Relaxed structures from a DFT study of interstitial N at the Si core of the basal 90° Shockley partial in SiC (P63mc)

They can include metastable forms and reference structures, such as a clean host or a free molecule. Learned potentials proposed many of the starting structures, and made any amorphous part.

The defect in the dipole's cell (C448NSi448, net moment 1 μB), relaxed in r2SCAN:
897
Lattice="19.5527 -20.1928 -1.5565 17.7566 20.1928 1.5522 0 0 12.3107" pbc="T T T"
Si 8.976 -2.385 -0.185
C 8.891 -5.502 -0.065
C 17.575 -17.967 -0.017
Si 19.368 -17.343 -0.01
C 19.452 -15.45 -0.012
Si 15.936 -14.797 -0.013
Si 21.241 -14.825 -0.011
C 15.968 -12.907 -0.013
C 21.282 -12.922 -0.013
Si 14.204 -12.276 -0.016
Si 19.511 -12.289 -0.012
Si 24.852 -12.312 -0.018
C 14.204 -10.403 -0.016
C 19.52 -10.397 -0.011
C 24.865 -10.401 -0.012
Si 12.43 -9.789 -0.019
Si 17.742 -9.767 -0.012
Si 23.083 -9.759 -0.01
Si 28.433 -9.765 -0.012
C 12.413 -7.916 -0.022
C 17.721 -7.874 -0.011
C 23.075 -7.85 -0.006
C 28.444 -7.837 -0.004
Si 8.884 -7.351 -0.038
Si 14.172 -7.282 -0.014
Si 19.491 -7.242 -0.008
Si 24.856 -7.206 -0.003
Si 30.238 -7.217 -0.008
C 14.132 -5.406 -0.009
C 19.438 -5.352 -0.005
C 24.827 -5.3 0.004
C 30.269 -5.308 -0.005
Si 10.646 -4.886 -0.02
Si 5.41 -4.811 -0.022
Si 15.876 -4.749 -0.006
Si 21.203 -4.708 -0.005
Si 32.087 -4.7 -0.003
Si 26.618 -4.643 0.048
C 10.654 -3.055 -0.009
C 5.492 -2.925 -0.019
C 15.776 -2.857 0.002
C 21.087 -2.813 -0.006
C 32.173 -2.796 -0.005
Si 13.991 -2.254 0.004
Si 3.791 -2.238 0.011
Si 19.268 -2.199 -0.002
Si 24.663 -2.126 0.022
Si 30.386 -2.135 -0.006
C 13.787 -0.367 0.029
C 19.054 -0.314 0.001
C 36.007 -0.305 -0.006
C 26.563 -2.735 0.118
C 4.056 -0.345 0.072
Si 5.933 0.243 0.123
Si 11.993 0.228 0.072
Si 27.157 0.547 0.535
Si 9.407 0.204 1.202
C 8.073 -3.026 1.362
C 8.968 2.095 1.414
C 20.231 -17.98 1.532
C 22.118 -15.466 1.529
C 16.806 -15.433 1.525
Si 23.919 -14.852 1.523
Si 18.584 -14.809 1.526
C 13.325 -12.881 1.524
C 18.622 -12.913 1.526
C 23.953 -12.94 1.523
Si 16.856 -12.282 1.525
Si 22.178 -12.297 1.527
C 11.549 -10.407 1.521
C 16.86 -10.398 1.525
C 22.19 -10.397 1.529
C 27.54 -10.412 1.526
Si 9.773 -9.803 1.517
Si 15.084 -9.776 1.524
Si 20.408 -9.763 1.529
Si 25.76 -9.758 1.529
C 9.766 -7.939 1.507
C 15.064 -7.893 1.524
C 20.391 -7.863 1.531
C 25.763 -7.838 1.535
Si 11.531 -7.323 1.523
Si 16.825 -7.257 1.528
Si 22.168 -7.228 1.533
Si 27.552 -7.199 1.542
C 6.257 -5.454 1.514
C 11.51 -5.463 1.528
C 16.774 -5.372 1.533
C 22.119 -5.332 1.536
Si 8.03 -4.875 1.456
Si 13.244 -4.786 1.529
Si 18.529 -4.726 1.534
Si 23.893 -4.68 1.538
Si 29.389 -4.67 1.544
C 2.89 -2.87 1.542
C 13.169 -2.896 1.542
C 18.415 -2.833 1.538
C 23.777 -2.783 1.54
Si 6.374 -2.357 1.526
Si 11.398 -2.311 1.526
Si 16.613 -2.217 1.543
Si 21.942 -2.176 1.535
Si 33.123 -2.18 1.535
C 21.706 -0.292 1.522
C 33.367 -0.286 1.509
Si 19.901 0.328 1.535
Si 35.165 0.334 1.528
Si 29.944 0.384 1.545
Si 25.063 0.545 1.452
C 19.726 2.22 1.539
C 24.895 2.401 1.549
Si 5.181 2.796 1.545
Si 10.753 2.756 1.516
Si 16.155 2.821 1.546
Si 21.47 2.864 1.534
Si 31.855 2.89 1.542
C 5.248 4.697 1.536
C 10.688 4.659 1.532
C 16.068 4.711 1.542
C 21.396 4.75 1.538
C 31.918 4.777 1.54
Si 7.056 5.307 1.51
Si 12.47 5.314 1.54
Si 17.838 5.355 1.541
Si 23.144 5.409 1.54
Si 28.423 5.459 1.538
C 7.077 7.228 1.529
C 12.444 7.224 1.542
C 17.798 7.25 1.541
C 23.117 7.287 1.538
C 28.425 7.324 1.535
Si 10.655 7.851 1.54
Si 16.013 7.869 1.543
Si 21.34 7.89 1.539
Si 26.65 7.92 1.537
C 10.659 9.769 1.545
C 16.007 9.763 1.545
C 21.328 9.767 1.54
C 26.644 9.78 1.531
Si 14.23 10.4 1.546
Si 19.557 10.397 1.542
Si 24.867 10.387 1.535
C 19.572 12.288 1.545
C 24.867 12.254 1.532
Si 16.041 12.928 1.549
Si 21.347 12.9 1.541
C 21.39 14.782 1.543
C 27.562 -5.285 1.559
C 29.461 -2.774 1.551
Si 27.666 -2.112 1.623
C 11.157 -0.421 1.593
C 1.346 -0.317 1.55
C 16.395 -0.332 1.561
Si 3.153 0.302 1.568
Si 14.573 0.284 1.584
C 3.352 2.194 1.551
C 14.383 2.177 1.551
C 30.082 2.282 1.554
Si 26.649 3.003 1.587
C 26.66 4.855 1.56
C 14.252 12.306 1.55
C 16.097 14.822 1.552
Si 17.893 15.449 1.551
C 18.005 17.346 1.557
Si 16.256 17.992 1.555
C 6.746 -0.522 1.759
C 28.193 -0.261 1.799
C 8.278 -0.526 2.472
Si 8.809 -2.357 2.905
Si 8.883 -7.337 3.042
C 8.88 -5.477 3.018
Si 10.619 -4.83 3.048
C 24.368 -0.24 3.014
C 30.83 -0.249 3.036
Si 7.942 2.719 2.973
C 7.954 4.641 3.027
C 17.578 -17.965 3.064
Si 19.368 -17.341 3.069
C 19.452 -15.448 3.067
Si 15.95 -14.781 3.064
Si 21.24 -14.823 3.067
C 15.977 -12.896 3.065
C 21.281 -12.921 3.066
Si 14.209 -12.275 3.064
Si 19.51 -12.288 3.066
Si 24.854 -12.313 3.06
C 14.207 -10.403 3.063
C 19.52 -10.397 3.068
C 24.867 -10.402 3.067
Si 12.432 -9.792 3.06
Si 17.742 -9.767 3.066
Si 23.084 -9.758 3.068
Si 28.434 -9.765 3.069
C 12.419 -7.925 3.057
C 17.72 -7.874 3.068
C 23.076 -7.847 3.071
C 28.445 -7.838 3.081
Si 14.174 -7.283 3.062
Si 19.49 -7.242 3.07
Si 24.859 -7.203 3.073
Si 30.237 -7.212 3.084
C 14.135 -5.406 3.064
C 19.437 -5.352 3.073
C 24.831 -5.292 3.075
C 30.267 -5.295 3.096
Si 5.41 -4.816 3.064
Si 15.876 -4.746 3.072
Si 21.201 -4.707 3.074
Si 32.091 -4.701 3.082
Si 26.622 -4.63 3.081
C 5.497 -2.939 3.073
C 10.576 -2.936 3.056
C 15.773 -2.853 3.08
C 21.084 -2.814 3.076
C 32.188 -2.805 3.087
C 26.567 -2.699 3.084
Si 3.786 -2.247 3.081
Si 13.982 -2.248 3.086
Si 19.268 -2.199 3.077
Si 24.675 -2.121 3.052
Si 30.418 -2.113 3.083
C 13.701 -0.366 3.141
C 3.972 -0.349 3.111
C 19.057 -0.314 3.075
C 36.009 -0.304 3.076
Si 5.766 0.241 3.147
Si 0.508 0.32 3.094
Si 17.253 0.311 3.087
Si 22.539 0.359 3.054
Si 32.574 0.359 3.061
C 6.068 2.131 3.068
C 11.663 2.119 3.087
C 17.072 2.204 3.082
C 22.345 2.248 3.08
C 32.713 2.254 3.074
C 27.527 2.38 3.126
Si 2.487 2.83 3.093
Si 13.454 2.781 3.09
Si 18.826 2.842 3.077
Si 24.055 2.942 3.093
Si 34.487 2.87 3.075
Si 29.278 3.002 3.083
C 13.378 4.68 3.081
C 18.741 4.73 3.078
C 24.023 4.812 3.091
C 29.298 4.854 3.074
Si 9.759 5.277 3.066
Si 15.158 5.334 3.082
Si 20.499 5.374 3.077
Si 31.069 5.437 3.077
Si 25.774 5.46 3.088
C 9.758 7.206 3.077
C 15.123 7.237 3.082
C 20.462 7.264 3.078
C 25.766 7.323 3.078
Si 7.978 7.861 3.072
Si 13.334 7.858 3.083
Si 18.683 7.878 3.079
Si 23.99 7.911 3.077
Si 29.31 7.922 3.075
C 13.333 9.764 3.086
C 18.672 9.765 3.081
C 23.982 9.776 3.075
Si 11.555 10.414 3.086
Si 16.899 10.398 3.083
Si 22.21 10.394 3.078
C 11.572 12.335 3.093
C 16.919 12.296 3.086
C 22.217 12.273 3.079
Si 13.369 12.946 3.09
Si 18.7 12.918 3.085
Si 23.99 12.871 3.071
C 13.416 14.845 3.094
C 18.755 14.808 3.088
Si 20.54 15.428 3.085
Si 15.225 15.464 3.092
C 15.334 17.362 3.094
Si 18.913 17.979 3.096
Si 11.822 0.219 3.188
Si 27.889 0.569 3.453
Si 8.34 0.214 4.294
C 8.059 -3.005 4.496
Si 29.986 0.543 4.494
C 8.796 2.081 4.503
C 20.228 -17.979 4.609
Si 22.035 -17.36 4.612
C 22.117 -15.465 4.605
C 16.805 -15.434 4.604
Si 23.918 -14.85 4.598
Si 18.583 -14.809 4.606
C 13.322 -12.885 4.602
C 18.622 -12.913 4.606
C 23.952 -12.939 4.599
Si 16.856 -12.281 4.605
Si 22.177 -12.296 4.604
C 11.55 -10.406 4.598
C 16.86 -10.398 4.606
C 22.191 -10.395 4.607
C 27.539 -10.412 4.604
Si 9.773 -9.804 4.593
Si 15.084 -9.774 4.603
Si 20.409 -9.762 4.607
Si 25.761 -9.755 4.606
C 9.766 -7.941 4.581
C 15.063 -7.891 4.603
C 20.394 -7.86 4.609
C 25.762 -7.832 4.612
Si 11.529 -7.321 4.587
Si 16.825 -7.256 4.607
Si 22.171 -7.223 4.61
Si 27.546 -7.182 4.618
C 6.258 -5.46 4.596
C 11.509 -5.457 4.581
C 16.774 -5.371 4.61
C 22.127 -5.325 4.613
C 27.537 -5.247 4.631
Si 8.022 -4.866 4.555
Si 13.25 -4.798 4.603
Si 18.528 -4.726 4.612
Si 23.905 -4.668 4.614
Si 29.341 -4.605 4.619
C 2.892 -2.865 4.623
C 13.184 -2.918 4.614
C 18.415 -2.833 4.616
C 23.811 -2.763 4.61
C 29.339 -2.624 4.617
Si 11.417 -2.364 4.626
Si 6.378 -2.298 4.609
Si 16.614 -2.217 4.619
Si 21.952 -2.171 4.611
Si 33.137 -2.177 4.614
C 1.359 -0.317 4.644
C 16.41 -0.331 4.625
C 21.701 -0.291 4.596
C 33.384 -0.285 4.607
Si 14.599 0.286 4.641
Si 19.897 0.328 4.61
Si 35.171 0.336 4.617
Si 25.089 0.396 4.591
C 3.366 2.189 4.636
C 14.399 2.18 4.624
C 19.717 2.22 4.618
C 24.948 2.296 4.617
C 30.147 2.398 4.611
Si 10.684 2.684 4.6
Si 5.201 2.782 4.629
Si 16.163 2.824 4.621
Si 21.457 2.866 4.616
Si 31.897 2.939 4.613
Si 26.655 3.001 4.632
C 10.655 4.618 4.612
C 5.255 4.687 4.617
C 16.073 4.713 4.619
C 21.39 4.753 4.617
C 31.942 4.811 4.614
C 26.653 4.856 4.624
Si 7.063 5.293 4.589
Si 12.453 5.294 4.617
Si 17.841 5.356 4.618
Si 23.134 5.424 4.618
Si 28.421 5.458 4.617
C 7.08 7.22 4.607
C 12.436 7.213 4.619
C 17.8 7.251 4.619
C 23.111 7.298 4.617
C 28.423 7.324 4.615
Si 10.653 7.852 4.617
Si 16.014 7.869 4.62
Si 21.336 7.894 4.617
Si 26.649 7.927 4.613
C 10.659 9.768 4.623
C 16.008 9.764 4.622
C 21.326 9.77 4.617
C 26.643 9.784 4.608
Si 14.231 10.402 4.624
Si 19.556 10.398 4.62
Si 24.867 10.391 4.612
C 14.253 12.308 4.628
C 19.571 12.288 4.623
C 24.867 12.26 4.609
Si 16.042 12.928 4.626
Si 21.346 12.9 4.619
C 16.099 14.822 4.629
C 21.389 14.781 4.622
Si 17.894 15.45 4.628
C 18.008 17.348 4.634
Si 16.258 17.993 4.633
Si 27.374 -2.065 4.665
C 6.594 -0.402 4.689
C 26.845 -0.235 4.719
Si 3.179 0.298 4.669
C 11.027 -0.534 4.837
C 9.484 -0.554 5.513
Si 8.976 -2.385 5.97
C 17.573 -17.967 6.145
Si 19.366 -17.344 6.149
C 19.452 -15.45 6.146
Si 15.937 -14.795 6.141
Si 21.241 -14.825 6.145
C 15.969 -12.906 6.142
C 21.282 -12.922 6.144
Si 14.205 -12.275 6.141
Si 19.511 -12.289 6.144
Si 24.852 -12.311 6.138
C 14.204 -10.402 6.141
C 19.52 -10.397 6.145
C 24.866 -10.399 6.145
Si 12.429 -9.789 6.138
Si 17.742 -9.766 6.145
Si 23.084 -9.756 6.146
Si 28.433 -9.762 6.144
C 12.413 -7.915 6.134
C 17.722 -7.874 6.146
C 23.077 -7.845 6.149
Si 8.884 -7.351 6.118
Si 14.172 -7.282 6.142
Si 19.491 -7.241 6.148
Si 30.236 -7.206 6.145
C 8.891 -5.502 6.091
C 14.132 -5.405 6.146
C 30.263 -5.287 6.144
Si 10.646 -4.886 6.135
Si 5.409 -4.811 6.134
Si 15.876 -4.748 6.15
Si 32.085 -4.692 6.15
C 10.654 -3.055 6.146
C 5.492 -2.925 6.137
C 32.171 -2.789 6.143
Si 30.39 -2.102 6.134
C 24.27 -0.248 6.138
C 30.709 -0.217 6.073
Si 22.508 0.354 6.149
Si 32.524 0.369 6.12
C 11.69 2.12 6.143
C 22.342 2.248 6.149
C 32.707 2.257 6.15
Si 7.953 2.722 6.091
Si 24.057 2.938 6.144
Si 29.268 2.965 6.149
C 7.957 4.644 6.127
C 24.023 4.811 6.147
Si 9.759 5.281 6.146
Si 7.978 7.861 6.149
C 28.443 -7.831 6.153
Si 24.859 -7.198 6.151
C 19.439 -5.351 6.151
C 24.831 -5.287 6.158
Si 21.204 -4.705 6.152
Si 26.62 -4.619 6.188
C 15.776 -2.857 6.158
C 21.089 -2.81 6.152
C 26.563 -2.687 6.238
Si 13.991 -2.254 6.159
Si 3.791 -2.237 6.167
Si 19.269 -2.198 6.154
Si 24.648 -2.109 6.177
C 13.787 -0.366 6.183
C 4.055 -0.345 6.228
C 19.057 -0.313 6.158
C 36.007 -0.304 6.159
Si 11.993 0.228 6.227
Si 0.497 0.322 6.172
Si 17.244 0.311 6.168
C 6.098 2.14 6.185
C 17.068 2.203 6.164
C 27.503 2.399 6.167
Si 13.466 2.793 6.154
Si 18.825 2.841 6.16
Si 34.485 2.869 6.156
C 13.383 4.687 6.157
C 18.74 4.729 6.158
C 29.291 4.833 6.155
Si 15.161 5.337 6.157
Si 20.499 5.374 6.157
Si 31.064 5.43 6.152
Si 25.77 5.472 6.151
C 9.759 7.208 6.154
C 15.124 7.239 6.158
C 20.462 7.263 6.157
C 25.763 7.331 6.151
Si 13.335 7.857 6.157
Si 18.682 7.878 6.159
Si 23.988 7.914 6.154
Si 29.31 7.925 6.153
C 13.334 9.763 6.161
C 18.672 9.765 6.16
C 23.981 9.779 6.152
Si 11.556 10.412 6.163
Si 16.898 10.398 6.162
Si 22.209 10.395 6.156
C 11.576 12.329 6.17
C 16.919 12.297 6.165
C 22.216 12.273 6.157
Si 13.371 12.945 6.169
Si 18.7 12.919 6.163
Si 23.991 12.869 6.151
C 13.421 14.844 6.173
C 18.755 14.809 6.166
Si 20.54 15.431 6.164
Si 15.228 15.463 6.17
C 15.341 17.361 6.173
Si 18.914 17.98 6.177
Si 5.933 0.244 6.279
Si 27.192 0.577 6.351
Si 9.407 0.204 7.357
C 8.073 -3.026 7.518
Si 8.03 -4.875 7.611
C 28.221 -0.237 7.591
Si 29.954 0.404 7.64
Si 25.133 0.546 7.63
C 8.968 2.095 7.569
C 20.228 -17.981 7.69
C 22.118 -15.467 7.685
C 16.798 -15.437 7.681
Si 23.918 -14.852 7.678
Si 18.579 -14.811 7.683
C 13.323 -12.887 7.679
C 18.62 -12.915 7.682
C 23.952 -12.94 7.678
Si 16.853 -12.285 7.681
Si 22.177 -12.296 7.682
C 11.549 -10.409 7.678
C 16.859 -10.401 7.682
C 22.191 -10.395 7.685
C 27.54 -10.41 7.681
Si 9.773 -9.805 7.674
Si 15.084 -9.777 7.68
Si 20.409 -9.762 7.685
Si 25.761 -9.754 7.684
C 9.766 -7.94 7.663
C 15.064 -7.894 7.68
C 20.393 -7.862 7.687
C 25.764 -7.831 7.689
Si 11.531 -7.324 7.679
Si 16.825 -7.257 7.684
Si 22.17 -7.224 7.688
Si 27.55 -7.185 7.697
C 6.258 -5.454 7.67
C 11.51 -5.463 7.683
C 16.774 -5.371 7.688
C 22.123 -5.329 7.691
C 27.559 -5.26 7.709
Si 13.243 -4.787 7.684
Si 18.529 -4.726 7.69
Si 23.897 -4.672 7.696
Si 29.387 -4.654 7.699
C 2.89 -2.87 7.698
C 13.169 -2.896 7.697
C 18.415 -2.833 7.693
C 23.784 -2.778 7.701
C 29.457 -2.753 7.698
Si 6.374 -2.357 7.682
Si 11.398 -2.311 7.681
Si 16.613 -2.217 7.699
Si 21.945 -2.172 7.696
Si 33.112 -2.176 7.691
Si 27.67 -2.08 7.717
C 11.157 -0.421 7.748
C 1.345 -0.317 7.709
C 16.395 -0.331 7.716
C 21.697 -0.291 7.695
C 33.343 -0.282 7.676
Si 3.152 0.302 7.725
Si 14.573 0.284 7.74
Si 19.898 0.329 7.699
Si 35.153 0.335 7.691
C 3.352 2.194 7.708
C 14.383 2.177 7.706
C 19.725 2.221 7.698
C 30.085 2.293 7.682
C 24.907 2.401 7.691
Si 5.181 2.796 7.701
Si 10.753 2.757 7.671
Si 16.155 2.821 7.702
Si 21.469 2.866 7.695
Si 31.858 2.896 7.686
Si 26.633 3.065 7.682
C 5.247 4.697 7.692
C 10.688 4.659 7.687
C 16.068 4.712 7.698
C 21.396 4.751 7.696
C 31.919 4.781 7.691
C 26.652 4.897 7.69
Si 7.056 5.307 7.665
Si 12.47 5.314 7.696
Si 17.838 5.355 7.697
Si 23.145 5.41 7.697
Si 28.425 5.467 7.691
C 7.077 7.229 7.684
C 12.444 7.225 7.697
C 17.798 7.25 7.697
C 23.118 7.288 7.695
C 28.427 7.33 7.692
Si 10.654 7.852 7.695
Si 16.013 7.869 7.698
Si 21.34 7.89 7.696
Si 26.649 7.921 7.694
C 10.658 9.77 7.701
C 16.007 9.764 7.7
C 21.328 9.768 7.695
C 26.644 9.781 7.688
Si 14.23 10.4 7.702
Si 19.557 10.397 7.698
Si 24.867 10.388 7.691
C 14.253 12.307 7.707
C 19.572 12.288 7.701
C 24.866 12.254 7.688
Si 16.041 12.928 7.705
Si 21.347 12.901 7.697
C 16.098 14.823 7.709
C 21.39 14.782 7.699
Si 17.893 15.449 7.707
C 18.006 17.346 7.714
Si 16.256 17.993 7.712
C 6.746 -0.522 7.914
C 8.279 -0.526 8.627
Si 27.436 0.618 9.002
Si 8.81 -2.357 9.061
Si 7.942 2.719 9.128
C 17.566 -17.968 9.22
Si 19.361 -17.343 9.224
C 19.448 -15.45 9.222
Si 15.937 -14.793 9.22
Si 21.238 -14.824 9.222
C 15.97 -12.906 9.221
C 21.28 -12.922 9.22
Si 14.205 -12.28 9.22
Si 19.509 -12.29 9.222
Si 24.854 -12.313 9.215
C 14.206 -10.407 9.219
C 19.52 -10.397 9.223
C 24.867 -10.4 9.221
Si 12.432 -9.794 9.216
Si 17.741 -9.768 9.222
Si 23.086 -9.756 9.223
Si 28.433 -9.762 9.223
C 12.419 -7.926 9.212
C 17.721 -7.875 9.223
C 23.08 -7.843 9.226
C 28.443 -7.833 9.234
Si 8.884 -7.338 9.198
Si 14.174 -7.284 9.217
Si 19.49 -7.242 9.225
Si 24.864 -7.195 9.229
Si 30.237 -7.211 9.236
C 8.88 -5.478 9.174
C 14.135 -5.406 9.219
C 19.437 -5.353 9.229
C 24.842 -5.279 9.232
C 30.265 -5.297 9.247
Si 5.41 -4.817 9.22
Si 10.619 -4.83 9.204
Si 15.876 -4.747 9.227
Si 21.203 -4.708 9.23
Si 32.085 -4.697 9.236
Si 26.634 -4.602 9.24
C 5.497 -2.939 9.228
C 10.577 -2.936 9.211
C 15.772 -2.853 9.235
C 21.085 -2.816 9.232
C 32.17 -2.797 9.24
C 26.6 -2.633 9.244
Si 3.786 -2.247 9.237
Si 13.981 -2.248 9.241
Si 19.267 -2.199 9.234
Si 24.682 -2.111 9.216
C 19.051 -0.315 9.233
C 35.999 -0.304 9.235
C 24.378 -0.244 9.193
C 30.731 -0.232 9.206
Si 17.25 0.311 9.244
Si 22.551 0.355 9.223
Si 32.521 0.362 9.22
C 6.068 2.131 9.223
C 11.663 2.119 9.242
C 17.072 2.204 9.238
C 22.356 2.246 9.235
C 32.691 2.252 9.229
C 27.495 2.445 9.192
Si 2.485 2.83 9.249
Si 13.454 2.781 9.246
Si 18.826 2.843 9.235
Si 24.071 2.936 9.245
Si 34.473 2.867 9.233
Si 29.265 2.975 9.217
C 7.954 4.641 9.183
C 13.377 4.68 9.236
C 18.741 4.73 9.235
C 24.029 4.807 9.246
C 29.296 4.837 9.226
Si 9.759 5.278 9.222
Si 15.157 5.334 9.238
Si 20.5 5.375 9.234
Si 31.063 5.429 9.23
Si 25.781 5.453 9.247
C 9.758 7.207 9.232
C 15.122 7.238 9.237
C 20.463 7.264 9.234
C 25.769 7.318 9.238
Si 7.978 7.862 9.227
Si 13.333 7.859 9.238
Si 18.683 7.878 9.235
Si 23.992 7.908 9.234
Si 29.31 7.921 9.232
C 13.332 9.765 9.241
C 18.672 9.765 9.237
C 23.983 9.774 9.231
Si 11.554 10.417 9.24
Si 16.899 10.398 9.239
Si 22.211 10.393 9.234
C 11.57 12.34 9.245
C 16.92 12.297 9.242
C 22.217 12.273 9.234
Si 13.368 12.949 9.244
Si 18.7 12.918 9.241
Si 23.991 12.871 9.227
C 18.755 14.808 9.244
C 13.413 14.85 9.248
Si 20.54 15.428 9.241
Si 15.222 15.466 9.247
C 15.326 17.366 9.249
Si 30.388 -2.115 9.25
C 13.701 -0.366 9.296
C 3.973 -0.35 9.267
Si 5.767 0.24 9.302
Si 11.822 0.219 9.343
Si 0.502 0.32 9.251
Si 18.912 17.979 9.252
N 28.268 0.07 10.389
Si 8.341 0.214 10.449
Si 9.774 -9.806 10.748
C 9.767 -7.943 10.736
Si 11.53 -7.321 10.742
C 11.509 -5.457 10.736
Si 8.022 -4.866 10.71
C 8.059 -3.006 10.651
Si 25.209 0.412 10.741
Si 29.911 0.475 10.716
C 8.796 2.081 10.659
Si 7.063 5.293 10.744
C 20.227 -17.98 10.762
Si 22.035 -17.36 10.766
C 22.117 -15.465 10.759
C 16.798 -15.439 10.759
Si 23.918 -14.85 10.753
Si 18.579 -14.812 10.761
C 13.32 -12.894 10.758
C 18.62 -12.916 10.761
C 23.952 -12.939 10.754
Si 16.853 -12.285 10.76
Si 22.177 -12.296 10.758
C 11.55 -10.41 10.754
C 16.859 -10.401 10.76
C 22.191 -10.396 10.761
C 27.539 -10.413 10.758
Si 15.084 -9.776 10.757
Si 20.409 -9.762 10.761
Si 25.761 -9.756 10.761
C 15.063 -7.892 10.758
C 20.394 -7.861 10.763
C 25.762 -7.833 10.767
Si 16.825 -7.257 10.761
Si 22.171 -7.224 10.766
Si 27.545 -7.183 10.773
C 6.258 -5.46 10.751
C 16.773 -5.372 10.765
C 22.128 -5.327 10.768
C 27.538 -5.249 10.789
Si 13.25 -4.798 10.758
Si 18.528 -4.727 10.767
Si 23.908 -4.671 10.771
Si 29.351 -4.626 10.784
C 2.892 -2.865 10.777
C 13.184 -2.918 10.769
C 18.413 -2.834 10.771
C 23.816 -2.77 10.768
C 29.352 -2.683 10.795
Si 11.417 -2.364 10.782
Si 6.378 -2.298 10.764
Si 16.613 -2.218 10.774
Si 21.955 -2.174 10.766
Si 33.123 -2.179 10.769
C 6.595 -0.402 10.844
C 1.36 -0.318 10.798
C 16.407 -0.332 10.781
C 21.694 -0.295 10.75
C 33.347 -0.285 10.763
Si 3.18 0.297 10.823
Si 14.597 0.286 10.797
Si 19.895 0.327 10.766
Si 35.151 0.334 10.772
C 3.366 2.188 10.791
C 14.399 2.18 10.779
C 19.722 2.22 10.772
C 24.962 2.297 10.773
C 30.086 2.332 10.766
Si 10.684 2.684 10.755
Si 5.201 2.782 10.784
Si 16.162 2.824 10.777
Si 21.465 2.865 10.769
Si 31.855 2.911 10.767
Si 26.675 2.958 10.796
C 10.655 4.618 10.767
C 5.255 4.687 10.772
C 16.072 4.713 10.775
C 21.394 4.752 10.772
C 26.668 4.826 10.785
C 31.922 4.789 10.77
Si 12.452 5.294 10.772
Si 17.84 5.356 10.774
Si 23.14 5.42 10.773
Si 28.427 5.442 10.775
C 7.08 7.221 10.761
C 12.436 7.214 10.775
C 17.799 7.251 10.774
C 23.113 7.294 10.772
C 28.426 7.313 10.771
Si 10.652 7.853 10.772
Si 16.014 7.869 10.775
Si 21.338 7.892 10.773
Si 26.652 7.917 10.773
C 10.658 9.77 10.777
C 16.007 9.764 10.777
C 21.327 9.769 10.773
C 26.645 9.777 10.766
Si 14.23 10.402 10.778
Si 19.557 10.397 10.776
Si 24.869 10.387 10.768
C 14.252 12.309 10.782
C 19.572 12.287 10.778
C 24.868 12.257 10.765
Si 16.041 12.929 10.781
Si 21.347 12.899 10.775
C 16.096 14.824 10.784
C 21.389 14.78 10.777
Si 17.892 15.451 10.784
C 18.004 17.349 10.79
Si 16.252 17.993 10.789
Si 27.426 -2.1 10.882
C 11.027 -0.534 10.992
C 27.054 -0.281 11.19
C 9.485 -0.554 11.668
Si 7.953 2.722 12.247
C 24.303 -0.255 12.253
C 30.658 -0.241 12.267
Si 0.497 0.321 12.323
Si 17.242 0.31 12.323
Si 22.525 0.349 12.278
Si 32.5 0.36 12.292
C 6.099 2.14 12.34
C 11.69 2.12 12.298
C 17.069 2.203 12.318
C 22.353 2.244 12.301
C 32.684 2.249 12.306
Si 13.466 2.793 12.309
Si 18.826 2.841 12.313
Si 24.067 2.939 12.3
Si 29.251 2.933 12.329
Si 34.471 2.864 12.311
C 7.958 4.644 12.282
C 13.382 4.687 12.312
C 18.741 4.729 12.312
C 24.028 4.808 12.303
C 29.288 4.81 12.316
Si 9.759 5.281 12.301
Si 15.16 5.337 12.312
Si 20.5 5.373 12.311
Si 25.784 5.443 12.318
Si 31.056 5.418 12.312
C 9.759 7.209 12.309
C 15.124 7.239 12.313
C 20.462 7.263 12.312
C 25.77 7.311 12.311
Si 7.978 7.861 12.304
Si 13.335 7.857 12.312
Si 18.682 7.878 12.313
Si 23.993 7.906 12.31
Si 29.309 7.919 12.308
C 13.335 9.762 12.316
C 18.672 9.765 12.315
C 23.984 9.772 12.308
Si 11.556 10.41 12.317
Si 16.898 10.398 12.316
Si 22.211 10.392 12.311
C 11.576 12.326 12.323
C 16.919 12.297 12.319
C 22.218 12.271 12.312
Si 13.37 12.945 12.323
Si 18.7 12.919 12.318
Si 23.992 12.868 12.306
C 13.419 14.845 12.327
C 18.754 14.809 12.321
Si 20.54 15.431 12.319
Si 15.225 15.464 12.325
C 15.333 17.363 12.327
Si 18.914 17.979 12.331
C 27.501 2.342 12.377
